Computed values

the (31-41) twin boundary in hcp Ti
functional: GGA-PBEsol
remark: the same calculation in r2SCAN missed its lab check; may depend on the cell's size; the boundary is a wide layer
interfacial energy of the grain boundary: 0.554 J/m2

the asymmetric 24.2° tilt grain boundary about [0001], (8 -9 1 0)/(2 -1 -1 0) in hcp Ru
functional: GGA-PBEsol
remark: not checked against measurements
specific grain boundary energy: 2.19 J/m2

the (11-27)[1-100] symmetric tilt grain boundary in hcp Hf
functional: GGA-PBEsol
remark: the same calculation in r2SCAN missed its lab check; may depend on the cell's size
interfacial energy of the grain boundary: 0.907 J/m2

Σ7 (21-30)[0001] symmetric tilt grain boundary in hcp Re
functional: RPBE
remark: the same calculation in r2SCAN missed its lab check
interfacial energy of the grain boundary: 1.520 J/m2

the Σ3 (771)/(113)[1-10] asymmetric tilt grain boundary in diamond-cubic Si
functional: r2SCAN meta-GGA
remark: not checked against measurements
interfacial energy of the grain boundary: 0.395 J/m2
grain-boundary free volume per unit area: 0.04 Å

Σ37 (743)[-111] symmetric tilt grain boundary in fcc Al
functional: r2SCAN meta-GGA
remark: this method missed its lab check
specific grain boundary energy: 0.642 J/m2
interface excess volume per area: 0.41 Å

the asymmetric 43.2° grain boundary (5 -8 4)/(-10 -2 1) (Σ35) in CsCl-type RuAl
functional: RPBE
remark: not checked against measurements
specific grain boundary energy: 1.54 J/m2

Σ19 (331)[1-10] symmetric tilt grain boundary in CsCl-type RhAl
functional: r2SCAN meta-GGA
remark: not checked against measurements
specific grain boundary energy: 1.696 J/m2
interface excess volume per area: 0.45 Å

asymmetric 48.9° grain boundary (1 -4 0)/(-10 -2 7) (Σ51) in L12 Zr3Al
functional: RPBE
remark: not checked against measurements; may depend on the cell's size
specific grain boundary energy: 0.95 J/m2

Σ13 (320)[001] symmetric tilt grain boundary in L12 Al3Sc
functional: GGA-PBEsol
remark: not checked against measurements; a lower structure may exist
interfacial energy of the grain boundary: 0.945 J/m2

Σ9 (221)[1-10] symmetric tilt grain boundary in bcc Fe
functional: r2SCAN meta-GGA
remark: this method missed its lab check; r2SCAN probably overstates its magnetism
interfacial energy of the grain boundary: 1.382 J/m2
grain-boundary free volume per unit area: 0.21 Å

the (20-25) twin boundary in WC-type MoP
functional: RPBE
remark: not checked against measurements; a lower structure may exist; may depend on the cell's size
interfacial energy of the grain boundary: 1.470 J/m2